When an O atom (bonded to 1 In, 2 Ga and 1 Zn; 3.04 Å from the defect) at interstitial H (charge -1; as a hydroxyl; nearest metals Zn at 2.5 Å, Zn at 2.6 Å, In at 2.6 Å, In at 2.8 Å and Ga at 2.9 Å) in amorphous InGaZnO4 (a-InGaZnO4) is calculated with LAK on r2SCAN geometries (remark: such values missed their lab check; a learned potential made the glass; metals trap two of the electrons, and in HSE06 such forms are almost never as stable as charge +1; includes a lasting rearrangement of the glass), the C_Q(¹⁷O) is 2.76 MHz.